First-principles data

Y2CoAl3 (#194) / r2SCAN meta-GGA / mean Bader charge (Y) 1.44 e / mean Bader charge (Co) -1.51 e / mean Bader charge (Al) -0.46 e
Y2PdPt3Ge4 (P-4m2) / r2SCAN meta-GGA / mean Bader charge (Y) 1.82 e / mean Bader charge (Pd) -0.58 e / mean Bader charge (Pt) -1.33 e / mean Bader charge (Ge) 0.24 e
La4SiTeSe2 (#10) / r2SCAN+rVV10 / mean Bader charge (La) 1.56 e / mean Bader charge (Si) -1.94 e / mean Bader charge (Te) -1.38 e / mean Bader charge (Se) -1.46 e
Tl2ZrW3O12 (#5) / r2SCAN meta-GGA / mean Bader charge (Tl) 0.86 e / mean Bader charge (Zr) 2.72 e / mean Bader charge (W) 3.13 e / mean Bader charge (O) -1.15 e
Hf4CN (#109) / r2SCAN meta-GGA / mean Bader charge (Hf) 1.12 e / mean Bader charge (C) -2.45 e / mean Bader charge (N) -2.04 e
Y4Rh3Zn (#47) / r2SCAN meta-GGA / mean Bader charge (Y) 1.58 e / mean Bader charge (Rh) -1.74 e / mean Bader charge (Zn) -1.10 e
FePd4Au3 (P4/mmm) / r2SCAN meta-GGA / mean Bader charge (Fe) 0.91 e / mean Bader charge (Pd) -0.08 e / mean Bader charge (Au) -0.19 e
WC-type CrC (P-6m2) / r2SCAN meta-GGA / mean Bader charge (Cr) 1.21 e / mean Bader charge (C) -1.21 e
CoSiF6 (#148) / r2SCAN+U / mean Bader charge (Co) 1.62 e / mean Bader charge (Si) 3.42 e / mean Bader charge (F) -0.84 e
Nb2PtSi2 (#12) / r2SCAN meta-GGA / mean Bader charge (Nb) 1.07 e / mean Bader charge (Pt) -1.94 e / mean Bader charge (Si) -0.10 e
Y2MnAlC (P4/mmm) / r2SCAN meta-GGA / mean Bader charge (Y) 1.59 e / mean Bader charge (Mn) 0.31 e / mean Bader charge (Al) -1.49 e / mean Bader charge (C) -2.02 e
DyTl3 (#221) / r2SCAN meta-GGA / mean Bader charge (Dy) 1.46 e / mean Bader charge (Tl) -0.49 e
La12CuIn3 (P4/mmm) / r2SCAN meta-GGA / mean Bader charge (La) 0.55 e / mean Bader charge (Cu) -1.39 e / mean Bader charge (In) -1.72 e
Ba2AlTiTe5 (#36) / r2SCAN+rVV10 / mean Bader charge (Ba) 1.40 e / mean Bader charge (Al) 1.98 e / mean Bader charge (Ti) 1.46 e / mean Bader charge (Te) -1.25 e
NbCl5 (#14) / r2SCAN+rVV10 / mean Bader charge (Nb) 2.42 e / mean Bader charge (Cl) -0.48 e
C9H14Cl6N2O4 (#4) / r2SCAN+rVV10 / mean Bader charge (C) 0.62 e / mean Bader charge (H) 0.20 e / mean Bader charge (O) -1.27 e / mean Bader charge (N) -1.14 e / mean Bader charge (Cl) -0.18 e
Ag6Mo10O33 (#2) / r2SCAN meta-GGA / mean Bader charge (Ag) 0.82 e / mean Bader charge (Mo) 2.77 e / mean Bader charge (O) -0.99 e
Co4PtAl5 (#123) / r2SCAN meta-GGA / mean Bader charge (Co) -2.01 e / mean Bader charge (Pt) -2.02 e / mean Bader charge (Al) 2.01 e
Ba3SeS2 (#164) / r2SCAN+rVV10 / mean Bader charge (Ba) 1.45 e / mean Bader charge (Se) -1.43 e / mean Bader charge (S) -1.47 e
Pb2CuO2Cl2 (#139) / r2SCAN+U+rVV10 / mean Bader charge (Pb) 1.36 e / mean Bader charge (Cu) 1.13 e / mean Bader charge (O) -1.22 e / mean Bader charge (Cl) -0.70 e
Tl2Ni3PtS6 (P-3m1) / r2SCAN meta-GGA / mean Bader charge (Tl) 0.58 e / mean Bader charge (Ni) 0.52 e / mean Bader charge (Pt) 0.52 e / mean Bader charge (S) -0.54 e
Mg5InGa2 (Imm2) / r2SCAN meta-GGA / mean Bader charge (Mg) 1.32 e / mean Bader charge (In) -2.86 e / mean Bader charge (Ga) -1.86 e
HfTaCo2H6 (#38) / r2SCAN meta-GGA / mean Bader charge (Hf) 1.88 e / mean Bader charge (Ta) 1.65 e / mean Bader charge (Co) -0.24 e / mean Bader charge (H) -0.51 e
Sc2Pt3Si5 (#72) / r2SCAN meta-GGA / mean Bader charge (Sc) 1.64 e / mean Bader charge (Pt) -2.25 e / mean Bader charge (Si) 0.69 e